Calculated properties

4H-silicon carbide, Ta-for-Si substitution (TaSi), on the 2a site with 4 C neighbours at a mean 1.88 Å by r²SCAN with HSE06 band edges + a polaron self-interaction correction -> zero phonon line (hole capture at charge 0) 2.34 eV, relaxation energy (hole capture at charge 0) 0.34 eV, mean phonon energy (hole capture at charge 0) 80 meV, lower bound on the Huang Rhys factor (hole capture at charge 0) 4.2, classical barrier to nonradiative capture (hole capture at charge 0) 2.94 eV, emission width at 300 K (hole capture at charge 0) 0.41 eV
beta-Si3N4 (P63/m), Mg on Si's site by DD-RSH-CAM -> zero phonon line (electron capture at charge -1) 4.71 eV, relaxation energy (electron capture at charge -1) 1.03 eV, mean phonon energy (electron capture at charge -1) 93 meV, lower bound on the Huang Rhys factor (electron capture at charge -1) 11.1, classical barrier to nonradiative capture (electron capture at charge -1) 3.29 eV, emission peak if radiative (electron capture at charge -1) 3.68 eV